Calculated properties

Calculations on the (010) surface of Ga2GeSiO7 in Cm (8.1 Å film) with HSE06@PBE yield an ionization energy of 8.71 eV.
Calculations on a zirconium-for-niobium substitution (site 4 of 4) in Nb4Ta2AsP5 in Imm2 (with 12.5% zirconium) with TPSS (remark: doubtful) yield a net spin moment of the cell of 0.000 μB and a largest spin moment on one atom of 0.000 μB.
Calculations on PbBa2As2(100) in Cmc21 (6.7-Å-thick slab) with PBEsol yield an electron affinity of 3.00 eV.
With PET-OMat-S (machine-learned potential), we obtain for the neutral tin vacancy in SnInNb6 in Pm-3 (pure-element reservoirs, 32-atom supercell) a formation energy of 3.86 eV.
Calculations on CdAu(11-20) in P-6m2 (6.1-Å-thick slab) with PBEsol yield a work function of 4.21 eV.
With SevenNet-l3i5 (machine-learned potential), we obtain for L10 FeNi(110) in P4/mmm (8.7-Å-thick slab) a surface energy of 2.10 J/m².
Calculations on MnP-type PtSi with LDA yield a density of states within about 0.4 eV of the Fermi level of 0.240 states/eV per atom.
Calculations on Al2AsBi(11-20) in R3m (4.2-Å-thick slab) with PBE+D3(BJ) yield an ionization energy of 5.05 eV.
Calculations on a 2D slab of SnO with PBE (remark: doubtful: the cells may differ in a second way, such as a distortion that only some of them made, so their differences needn't come from the stated change) yield an ionization energy of 5.35 eV.
Calculations on the neutral magnesium vacancy (site 3 of 3) in ordered Mg0.75Cd0.25F2 in Pmmm (pure-element reservoirs, 36-atom supercell) with SevenNet-l3i5 (machine-learned potential) yield a formation energy of 11.80 eV.
With rev-vdW-DF2, we obtain for C49 HfSi2(100) in Cmcm (9.1-Å-thick slab) a density of states within about 0.2 eV of the Fermi level of 0.508 states/eV per atom.
With PET-OMat-S (machine-learned potential), we obtain for a neutral N interstitial in YSc2N3 in P-3m1 (24-atom cell, from the pure elements) a formation energy of 3.09 eV.
With r2SCAN, we obtain for the neutral tin vacancy in ordered Sn0.125Si0.375Ge0.5 in P-43m (pure-element reservoirs, 32-atom supercell) a formation energy of 2.91 eV.
With r2SCAN, we obtain for zircon-type YAsO4(110) (10.0-Å-thick slab) an electron affinity of 3.67 eV.
With r2SCAN, we obtain for AlNiMnSi(110) in F-43m (8.0-Å-thick slab) (remark: doubtful) a work function of 4.59 eV.
With r2SCAN, we obtain for a (110) film of PtAgCuZn (about 9 Å thick (on the ordered crystal's own axes), with Pd for the outermost Ag) (remark: doubtful) a density of states within about 0.2 eV of the Fermi level of 0.365 states/eV per atom.
With PBEsol, we obtain for an iridium-for-platinum substitution (next to 1 Al, 3 P and 4 Ti) in AlPt2Ti2P in R3m (1 out of 8) a calculated gap between filled and empty levels of 0.000 eV.
Calculations on WGeSi(100) in C2/m (4.0-Å-thick slab) with r2SCAN yield a work function of 4.56 eV.
With PBEsol, we obtain for the neutral zinc vacancy (site 1 of 2) in ordered Mg0.4Cd0.2Zn0.4O in R3m (cell size N_atoms = 30) (remark: doubtful: the moment doesn't fit the electron count, so bands are partly filled on this k-mesh) a net spin moment of the cell of 1.75 μB and a largest spin moment on one atom of 0.361 μB.
With PBE, we obtain for a (100) slab of MnP (approximately 8 Å thick, with As on the outermost P sites) a work function of 4.83 eV.
With PBEsol, we obtain for Na2TeO3 in P-3 a bulk modulus of 38 GPa.
With PBEsol, we obtain for ordered SrHf0.5Ti0.5O3(100) in I4/m (8.4-Å-thick slab) an ionization energy of 6.16 eV.
With PBEsol, we obtain for MoCrCN in P-6m2 a bulk modulus of 371 GPa.
Calculations on Al3NPAs in Imm2 with HSE06@PBE yield a calculated smallest direct gap of 1.213 eV.
With rev-vdW-DF2, we obtain for Pb substituting for Li in ferroelectric LiTaO3 in R3c (1 in 8) (remark: doubtful: it includes the strain energy of another functional's geometry) a substitution energy of 4.56 eV.
With r2SCAN, we obtain for the neutral germanium vacancy in GeSi5 in Imm2 (30-atom supercell, Si-rich conditions) (remark: doubtful: it includes the strain energy of another functional's geometry) a formation energy of 4.14 eV.
With r2SCAN, we obtain for a chlorine-for-carbon substitution in Zr2CS MAX phase (1 out of 8) a lattice constant a of 3.469 Å, a lattice constant c of 12.21 Å, a mean distance from the doped site to its 6 nearest neighbours of 2.567 Å and a change in volume per atom of 2.529 %.
Calculations on Cu3Ag2Ni(100) in C2/m (8.0-Å-thick slab) with PET-OMat-S (machine-learned potential) yield a surface energy of 1.20 J/m².
With PBE0@PBE, we obtain for the (10-10) surface of PbCdS2 in R-3m (4.6 Å film) an ionization energy of 6.19 eV.
Calculations on ordered Hf0.5Ti0.5S2 in Pc with PET-OMAD-S (machine-learned potential) yield a bulk modulus of 78 GPa.
With r2SCAN, we obtain for the neutral palladium vacancy (next to 2 Pd, 2 Pt and 6 Si) in Pd2PtIrSi4 in Pm (cell size N_atoms = 32) a density of states within about 0.4 eV of the Fermi level of 0.221 states/eV per atom.
With PBE, we obtain for In2AlCu3O6(010) in C2/m (4.7-Å-thick slab) an electron affinity of 3.81 eV.